Calculations on a B-on-N antisite defect in boron nitride in F-43m (charge -1, spin 1/2, about C3v symmetry, nucleus: B with 3 N at 1.57 to 1.59 Å and 1 B at 1.60 Å, 1.6 Å from the atom with the most spin, mean of 3 alike) with r²SCAN on HSE06 geometries yield an e²qQ/h for ¹¹B of -2.71 MHz and a Voronoi atomic spin population ρ of 0.022 electrons.

With LAK ΔSCF on r²SCAN geometries, we obtain for the nearest metal to an H on metal at an O vacancy holding two H (charge +2) in a-In-Zn-O (cation ratio In:Zn = 1:3) (remark: not checked against measurements; a learned potential made the glass) a 1σ spread of the Zn 2p core-level binding-energy shift over 5 sites where that atom is Zn of 0.29 eV.

Calculations on the band of the C-C stretch of CH3 bonded to C (mixed with the rock of CH3 bonded to C; the higher in wavenumber of 2 such; 2 modes per cell) at the reacting site after the step O-H* + Hf(OEt)4 → O-Hf(OEt)3* + EtOH on α-cristobalite SiO2(101) with 4.9 single silanols per nm² (1.6 nm² cell) with PBEsol (remark: such values missed their lab check in r2SCAN+rVV10; the product may have lower forms) yield an ω_harm (intensity-weighted mean) of 1072 cm⁻¹.

With DD-r²SCAN + one-dimensional multiphonon theory with HSE06 coupling, we obtain for Ca on Hf's site next to interstitial H in monoclinic HfO2 in P21/c (net spin 1 μB at charge 0 and 0 μB at charge -1) (remark: one charge is never the lowest (negative U); the host also self-traps holes; from an extrapolated curve; near or past the s-wave limit, so it only shows fast capture; such values missed their lab check badly, and real capture can be far faster) a hole trapping cross-section at 300 K, direct multiphonon mechanism, trap charge -1 before capture of 1.5e-12 cm².

Calculations on the reaction Si-N + HBr → Si-Br + H-N of one molecule with one Si-N bond in non-crystalline Hf2Si2O5N2 (at one 1.75 Å bond picked for a low transition state and as typical, with the attacked Si bonded to 2 O and 2 N, and the leaving N to 3 Si at angles of 110° and 120° to the bond) with PBE0-D3(BJ) on r²SCAN+rVV10 geometries (remark: barely checked against measurements; a learned potential made the glass; other bonds change too; probably about 0.2 eV too low, to judge by coupled cluster on molecules; the search is unsure in glasses with a metal; the attacked bond doesn't fully break; a higher saddle may lie on the way) yield a barrier height ΔE‡ relative to the infinitely separated molecule and glass of 1.69 eV.

Calculations on the etch step (*Ge)2(*GeBr)GeBr + NH3(g) → (*Ge)2(*GeBr)Ge(NH2) + HBr(g) (NH3 replacing Br) on Br-Ge(100) surface (2×1, 1 Br on each dimer atom) (1.28 nm² cell) with r²SCAN+rVV10 (remark: this method missed its lab check on barriers; a higher saddle may lie on the way; no saddle was found) yield an activation energy Ea with respect to the adsorbed reactant state of 0.98 eV and a max(E_later − E_earlier) over all pairs of states on the reaction pathway, desorption included of 0.98 eV.

With r²SCAN+rVV10, we obtain for a wurtzite-phase Al0.67Sc0.33N (0001) layer between two grounded Co (0001) contacts (8 cation planes thick, ordered alloy with zigzag chains of the rarer cation, hcp Co strained to fit the film, abrupt single-domain model) (remark: not checked against measurements) a lower principal misfit strain in the electrode fitted to the film (+ tensile, − compressive) of -1.0 % and a major principal strain imposed on the electrode to fit the film (positive in tension) of -0.5 %.

Calculations on a substitutional Zr impurity at the Ga site paired with an O self-interstitial in monoclinic gallium oxide (in its lowest form at each charge) with DD-r²SCAN (remark: not checked against measurements) yield a (-/+) CTL above the VBM of 3.11 eV, a linear pressure coefficient of ε(+1/-1) − E_VBM of 11 meV/GPa and a ∂(E_CBM − ε(+1/-1))/∂P of 34 meV/GPa.

With r2SCAN, we obtain for a substitutional C impurity at the Al site paired with a substitutional La impurity at the Al site in alpha-alumina (charge 0, C1 symmetry, local vibrational mode: the 2nd highest of 3) a fractional contribution of the defect's carbon atom to the kinetic energy of the mode of 0.49, a fractional contribution to the kinetic energy of the mode from one oxygen atom located 1.34 Å from the defect carbon of 0.28, a fractional contribution to the kinetic energy of the mode from one oxygen atom located 1.33 Å from the defect carbon of 0.19 and an angle of the mode eigenvector to the crystallographic c axis at the defect's carbon atom of 24 deg.

Calculations on a surface Cu atom (bonded to H and 9 Cu, and to Si of the adsorbate; 0.1 Å above the adsorbate-free surface's top heavy atom) beside the adsorbed product of the step SiH3* → SiH2* + H* (earlier: SiH4 dissociates at its bond to H) on adsorbate-free Cu (111) facet (coverage 1.14 per nm²) with RPBE ΔSCF on r²SCAN+rVV10 geometries (remark: its lab check passed, but had no case like this; the product may have lower forms) yield a binding energy of the Cu 2p3/2 photoemission line (zero at the Fermi level, calibrated using one measured line) of 933.03 eV and a Cu 2p3/2 core-level shift with respect to the substrate line of 0.22 eV.

With DD-PBE0 on HSE06 geometries, we obtain for a substitutional Ti impurity at the Ge site in α-quartz germanium dioxide in P3121 (charge +1, spin 1/2, about C1 symmetry, nucleus: Ge with 4 O at 1.71 to 1.85 Å, 1.85 Å from the atom with the most spin) (remark: a lower, rearranged state exists; the isotropic part lacks core polarization) an a_iso(⁷³Ge) of 11.7 MHz and an anisotropic ⁷³Ge hyperfine coupling constant b (A∥ = a + 2b) of 0.42 MHz.

Calculations on a shorted capacitor of tetragonal (P4mm) PbTiO3 (001) between RuO2-ended SrRuO3(001) electrodes (17 cation planes thick, ending in PbO, cubic perovskite SrRuO3 strained to fit the film, abrupt single-domain model, with Ca in place of all the outermost cations at its top interface, polarized away from the top interface) with PBEsol with a finer k-mesh on r²SCAN+rVV10 geometries (remark: the same calculation in HSE06 missed its lab check; sensitive to spin; a band edge is near the Fermi level in r2SCAN+rVV10, so carriers may spill into the film) yield an n-type SBH (polarization away from the interface) of 1.16 eV, an electron Schottky barrier height with polarization pointing toward the interface of -0.05 eV, a p-type SBH (polarization away from the interface) of 0.46 eV and a p-type SBH (polarization into the interface) of 1.67 eV.

With optB88-vdW on rev-vdW-DF2 geometries, we obtain for an ordered monolayer of the sulfonic acid C10H5F17O3S (R-SO3H → RSO3* + ½ H2, R = 1H,1H,2H,2H-perfluorodecyl) on bare Au(111) (2.29 molecules per nm², 1 per cell) (remark: not checked against measurements; without the herringbone reconstruction) a grafting energy per molecule from the vapour onto the ungrafted surface (favourable when negative) of -1.10 eV.

With optB88-vdW//rev-vdW-DF2, we obtain for H2O* dissociation to OH* + H* on I/Mo(110) with 6.2 I atoms/nm² (1.12 nm² cell) (remark: the same calculation in rev-vdW-DF2 missed its lab check on clean surfaces' barriers) an energy barrier for the surface reaction from the adsorbed initial state of 0.67 eV, an Ea of the reverse step, with the products adsorbed apart as the reference of 1.79 eV and a transition-state energy relative to that on the clean surface, both referenced to the gas phase of 0.42 eV.

With r²SCAN+rVV10 on rev-vdW-DF2 geometries, we obtain for an ordered monolayer of the carboxylic acid C9H18O2 (R-COOH → RCOO* + ½ H2, R = octyl) on Ti(0001) (clean surface) (4.49 molecules per nm², 1 per cell) (remark: this kind of calculation missed its lab check; r2SCAN+rVV10's magnetism here may be an artefact; such changes were mostly too negative; a carboxylate has bent over, and binds through its carbon too; without spin, though the layer may be magnetic) an overlayer-induced change in work function ΔW of -1.70 eV.

Calculations on the gas-phase ligand exchange via proton transfer PtF6 + (CH3)3CNH2 → Pt((CH3)3CNH)F5 + HF with transition-state theory with Eckart tunneling on PBE0-D3(BJ)//ωB97X-D3(BJ) (remark: the same calculation in ωB97M-V missed its lab check on rates; in ωB97M-V at 300 °C it's limited by collisions, so only an upper bound; overstated, as the saddle lies below the reactants; strong spin-orbit coupling is left out) yield a log10 of the bimolecular rate constant in cm³/(molecule·s) at 100 °C (high-pressure limit) of -9.5, a log10 of the bimolecular rate constant in cm³/(molecule·s) at 200 °C (high-pressure limit) of -9.5, a log10 of the bimolecular rate constant in cm³/(molecule·s) at 300 °C (high-pressure limit) of -9.4 and a log10 of the bimolecular rate constant in cm³/(molecule·s) at 400 °C (high-pressure limit) of -9.4.

Calculations on an O atom (bonded to 1 In, 1 Ga and 1 Zn; 3.17 Å from the defect) at an O vacancy holding two H (charge 0; as two H on metals; the missing O was bonded to 2 In and 1 Ga; nearest metals In at 1.8 Å, Ga at 2.0 Å, In at 2.9 Å, Zn at 3.1 Å and In at 3.3 Å) in non-crystalline In–Ga–Zn oxide with [In]:[Ga]:[Zn] = 3:1:1 with LAK on r²SCAN geometries (remark: such values missed their lab check; a learned potential made the glass; includes a lasting rearrangement of the glass) yield a ¹⁷O C_Q of 4.68 MHz.

Calculations on the gas-phase dissociative ionization e⁻ + InCl2(iPr-amd) → InCl(iPr-amd)⁺ + Cl + 2 e⁻ (iPr-amd: N,N'-diisopropylacetamidinato) with PBE0-D3(BJ)//ωB97X-D3(BJ) (remark: not checked against measurements) yield a thermodynamic threshold energy at 0 K of 10.22 eV.

Calculations on a Zn atom (neighbours O at 1.93, 2.04 and 2.04 Å; H at 1.69 Å; nearest metal Zn at 2.70 Å; 1.69 Å from the defect) at an O vacancy holding one H (charge 0; as H on metal; the missing O was bonded to 1 Ga and 3 Zn; nearest metals Zn at 1.7 Å, Zn at 1.9 Å, Ga at 2.1 Å, Zn at 2.2 Å and In at 3.4 Å) in amorphous InGaZnO4 with HSE06 on r²SCAN geometries (remark: a learned potential made the glass; it may ionize in a larger cell; this form is never the stable one in HSE06) yield a s-projected atomic spin population (PAW sphere) of -0.002 electrons, a p contribution to the atom's net spin in its projector augmented-wave (PAW) sphere of 0.017 electrons and a d-orbital spin population in the atom's PAW sphere of 0.025 electrons.

With r2SCAN, we obtain for manganese impurity atoms dissolved in molybdenum disilicide in I4/mmm (rich limits set by the pure elements or spontaneous vacancies, ignoring other compounds) (remark: not checked against measurements; may not be converged with the cell's size; this route is in doubt) an activation energy for interstitial diffusion at equilibrium under Mo-rich conditions, referenced to the most stable site of 6.09 eV and an activation energy for interstitial diffusion at equilibrium under Si-rich conditions, referenced to the most stable site of 6.77 eV.

Calculations on V_O near the SiO2/Si(001) interface, model 3 (5.7 Å into the amorphous SiO2 from interface 1, total charge 0, reaction: Si-Si + a free H atom → Si• + H-Si, or a bridge of H) with RPBE (remark: one path at one site in one model; not checked against measurements) yield an activation energy of the reverse reaction of 1.26 eV.

Calculations on a substitutional Cd impurity at the Ga site paired with a substitutional In impurity at the Ga site in gallium nitride (charge +1, spin 1, about C1 symmetry, nucleus: Ga with 4 N at 1.93 to 1.95 Å, 5.19 Å from the atom with the most spin) with r²SCAN on HSE06 geometries (remark: the isotropic part lacks core polarization; in a test radical the isotropic part was over 25% off the all-electron value) yield a Fermi contact term for ⁶⁹Ga of -35.5 MHz and a b(⁶⁹Ga) (axial hf term, A∥ = a + 2b) of 0.80 MHz.

Calculations on the coherent Rh(111)/Ru(0001) interface doped with Ni (one solute atom per 0.75 nm², matched at 1:1 surface cells, rotated by 0°, Ru strained by -0.6% and -0.6%) with RPBE (remark: not checked against measurements; an idealized interface, with no sites tried inside the Ru) yield an E_seg,min (from a bulk Rh substitutional site, negative if bound) of -0.03 eV.

Calculations on a substitutional Cu impurity at the Zn site paired with a substitutional Si impurity at the Zn site in zinc oxide (charge +1, C1 symmetry) with RPBE at r²SCAN's lattice yield an average distance between the defect Si atom and 4 neighboring O atoms of 1.665 Å.

With rev-vdW-DF2, we obtain for CH3CHC* dissociating to CH2CHC* + H* on Al/Cu-terminated η2-CuAl(001) (b < c < a) (remark: not checked against measurements) a reaction energy for separately adsorbed reactants and products of 0.24 eV.

With PBEsol, we obtain for cubic zinc-blende ZnO with Ce substituted on 4.17% of the cation sites and 4.17% of the cation sites left vacant for charge compensation (stress-free, one quasi-random Zn44Ce2O48 cell) (remark: not checked against measurements) an a of 4.549 Å.

With r²SCAN on PBEsol geometries, we obtain for Zr randomly substituted for Ta in tantalum in Im-3m (3.0 per 100 lattice sites) an approximate relative contribution of tantalum to the PDOS at EF of 98 % and an approximate relative contribution of zirconium to the PDOS at EF of 2 %.

With DD-r²SCAN + one-dimensional multiphonon theory with HSE06 coupling, we obtain for F on O's site in wurtzite BeO in P63mc (net spin 1 μB at charge -2 and 0 μB at charge -3, in a metastable form at charge -3) (remark: one charge is never the lowest (negative U); the repulsion is overstated; such values missed their lab check badly, and real capture can be far faster) an electron capture cross section by direct multiphonon emission at 300 K for the defect in charge state -2 of 1.4e-21 cm².

Calculations on Ga diffusion by exchange with a vacancy in iridium monosilicide in Pnma (on Si's site, paired with a vacancy of Si, axes b < a < c) with PBEsol on r²SCAN geometries (remark: the same calculation in r2SCAN missed its lab check) yield an activation energy of diffusion at a fixed vacancy concentration of 1.07 eV.

Calculations on a C interstitial in monoclinic zirconia (net spin 0 μB at charge +2 and 1 μB at charge +1) with HISS (remark: one charge is never the lowest (negative U); the host also self-traps holes; such values missed their lab check) yield a luminescence band width at 0 K for capture of a hole by the defect with charge +1 of 0.76 eV.

With r²SCAN+rVV10, we obtain for the reaction Zn* + 2 F* + Hacnac(g) → Zn vacancy + ZnF(acnac)(g) + HF(g) (acnac = 4-iminopent-2-en-2-olate) at a top Zn atom (originally bonded to 5 F) on (110) ZnF2 (1.65 nm² cell) (remark: this method missed its lab check on which materials etch) an overall reaction energy per removed atom of 3.42 eV.

With LC-ωPBE-D3(BJ)/SMD//B3LYP-D4, we obtain for Si–N bond cleavage in Si(CH3)2(NH2)-NHSiH3 (SiCN cluster model) by HF with H3PO4 in aqueous solution (3 further explicit waters, etchant at 1 mol/L, its parts already together, associative path) (remark: this method missed its lab check; in ωB97M-V/SMD it lies below a neighboring minimum, so is no barrier from that side) a TS2 free energy referenced to the free reactants (H-transfer step, T = 25 °C) of -27.0 kJ mol⁻¹.